[r²SCAN] Ac3CeRb3O8 [R-3m]: heat of formation = -2.92 eV atom⁻¹
[r²SCAN] TiTaFe2 [P4/mmm]: Re(ε) at 633 nm = 4.9, dielectric loss factor ε″ at 633 nm wavelength = 27
[r²SCAN] Ir2CuZn3 [Cmmm]: ε″ (interband, 0.5 eV) = 25, ε″ (interband, 0.75 eV) = 29, ε″ (interband, 1 eV) = 29, ε″ (interband, 1.25 eV) = 28, ε″ (interband, 1.5 eV) = 25, ε″ (interband, 2 eV) = 20
[r²SCAN+rVV10] C16H18ClNO [P-1]: modulus of the nitrogen nuclear quadrupole coupling e²Qq/h = 3.93 MHz, highest zero-field quadrupole resonance frequency of the N nuclei = 3.06 MHz, principal EFG component Vzz at the Cl site = 34.7 ×10²¹ V/m², chlorine electric field gradient (EFG) asymmetry parameter = 0.09, modulus of the chlorine nuclear quadrupole coupling e²Qq/h = 68.6 MHz, highest zero-field quadrupole resonance frequency of the Cl nuclei = 34.4 MHz
[r²SCAN] RuVP [Pnma]: D(EF) = 0.27 per eV per atom
[HSE] AgTl3I5 [P-62c]: computed minimum direct energy gap = 1.64 eV, computed fundamental gap including spin–orbit effects = 1.41 eV, computed lowest direct bandgap including spin-orbit interaction = 1.49 eV
[HSE] ReURbO6 [Imm2]: computed band gap = 0.81 eV
[r²SCAN] Ca11AlP9 [Iba2]: average QTAIM charge of Ca = 1.41 e, average QTAIM charge of Al = 2.01 e, average QTAIM charge of P = -1.94 e
[r²SCAN] InNi2La [Pmma]: Re(ε) at 633 nm = -0.96, dielectric loss factor ε″ at 633 nm wavelength = 17
[r²SCAN shifted to the HSE06 gap with spin–orbit coupling] KBiS2 (potassium bismuth sulfide) [R-3m]: ordinary index no at 589 nm (E ⊥ c) = 3.79, RI at 589 nm (along c) = 3.08
[r²SCAN] TiMoGe4 [C2/m]: 3d-projected electron count per Ti site in the occupied bands = 3.0, barycentre of the filled part of the Ti 3d band referenced to the Fermi energy = -1.51 eV, 4d-projected electron count per Mo site in the occupied bands = 5.5, barycentre of the filled part of the Mo 4d band referenced to the Fermi energy = -2.27 eV, 4s-projected electron count per Ge site in the occupied bands = 1.4, barycentre of the filled part of the Ge 4s band referenced to the Fermi energy = -8.32 eV
[r²SCAN] Co2NiRh [I-4m2]: 3d-projected electron count per Co site in the occupied bands = 7.7, barycentre of the filled part of the Co 3d band referenced to the Fermi energy = -2.95 eV, 3d-projected electron count per Ni site in the occupied bands = 8.8, barycentre of the filled part of the Ni 3d band referenced to the Fermi energy = -2.17 eV, 4d-projected electron count per Rh site in the occupied bands = 8.4, barycentre of the filled part of the Rh 4d band referenced to the Fermi energy = -3.28 eV